Relaxed structures from a DFT study of the reaction Nb(CH3)3Cl2* → Nb(CH2)(CH3)2Cl2* + H* on Si-terminated NbSi2(10-12) precovered with 5.2 I per nm²

They can include metastable forms and reference structures, such as a clean host or a free molecule. Learned potentials proposed many of the starting structures, and made any amorphous part.

A slab (I8Nb27Si60), relaxed in rev-vdW-DF2 with the first 45 atoms held:
95
Lattice="14.3393 0 0 -4.658 10.7008 0 0 0 27.5" pbc="T T F"
Si 10.837 1.617 6
Si 6.56 2.243 6.037
Si -0.275 5.184 6
Si 9.787 5.81 6.037
Si 2.952 8.751 6
Si -1.325 9.377 6.037
Si 13.782 0.504 6.487
Si 2.67 4.071 6.487
Si 5.897 7.638 6.487
Nb 8.364 0.541 6.881
Si 4.105 1.081 6.863
Nb 11.592 4.108 6.881
Si 7.332 4.648 6.863
Nb 0.479 7.674 6.881
Si 10.559 8.215 6.863
Nb 0.284 2.986 7.313
Nb 3.511 6.553 7.313
Nb 6.738 10.12 7.313
Nb 1.702 0.082 7.744
Nb 4.929 3.648 7.744
Nb 8.156 7.215 7.744
Si 9.119 3.031 7.763
Si -1.993 6.598 7.763
Si 1.234 10.165 7.763
Si 12.238 1.901 8.138
Si 1.126 5.468 8.138
Si 4.353 9.035 8.138
Si 6.803 2.023 8.588
Si 2.526 2.649 8.626
Si 10.03 5.59 8.588
Si 5.753 6.216 8.626
Si -1.082 9.157 8.588
Si 8.981 9.783 8.626
Si 9.748 0.911 9.076
Si -1.364 4.478 9.076
Si 1.863 8.045 9.076
Nb 4.331 0.947 9.47
Si 0.071 1.487 9.451
Nb 7.558 4.514 9.47
Si 3.298 5.054 9.451
Nb 10.785 8.081 9.47
Si 6.525 8.621 9.451
Nb 10.589 3.393 9.901
Nb -0.523 6.96 9.901
Nb 2.704 10.526 9.901
Nb 12.008 0.495 10.281
Si 5.093 3.434 10.326
Nb 0.903 4.072 10.284
Si 8.322 7.001 10.323
Nb 4.127 7.636 10.287
Si -2.787 10.566 10.322
Si 8.221 2.297 10.706
Si 11.453 5.858 10.707
Si 0.339 9.433 10.703
Si 12.831 3.049 11.122
Si 1.727 6.638 11.148
Si 4.952 10.203 11.147
Si 2.686 2.41 11.237
Si 5.915 5.978 11.24
Si 9.141 9.546 11.24
Si 5.734 1.31 11.749
Si 8.952 4.879 11.743
Si -2.146 8.444 11.743
Nb 0.278 1.381 11.999
Nb 3.503 4.955 11.992
Nb 6.731 8.523 11.993
Si 10.482 1.862 12.181
Si -0.622 5.429 12.185
Si 2.587 8.992 12.175
Nb 3.352 0.206 12.434
Nb 6.574 3.774 12.442
Nb 9.805 7.343 12.438
Nb 8.004 0.811 12.841
Nb 0.122 7.951 12.838
Si 12.251 0.319 12.91
Si 1.187 3.94 12.906
Nb 11.212 4.397 12.866
Si 4.388 7.498 12.909
Si 4.208 2.752 13.112
Si 7.444 6.327 13.111
Si -3.655 9.882 13.101
Si -1.165 2.891 13.525
Si 8.904 3.105 13.515
Si -2.197 6.697 13.514
Si 1.023 10.252 13.514
Si 2.143 6.485 13.734
Si 5.313 9.99 13.735
I 3.129 1.507 15.126
I 6.377 5.096 15.109
I 9.625 8.653 15.118
I 6.924 0.461 15.56
I 10.126 4.038 15.587
I -0.943 7.605 15.561
I 2.565 5.847 16.17
I 5.775 9.386 16.173
